Computed values

CuMgSrSi2 (I-4m2, No. 119) by r2SCAN meta-GGA -> V_zz at the Sr nucleus 2.47 ×10²¹ V/m², Sr-site field-gradient asymmetry parameter 0.00, unsigned quadrupole coupling constant (QCC) of Sr 18.2 MHz, highest zero-field quadrupole resonance frequency of the Sr nuclei 3.04 MHz, V_zz at the Mg nucleus -0.83 ×10²¹ V/m², Mg-site field-gradient asymmetry parameter 0.00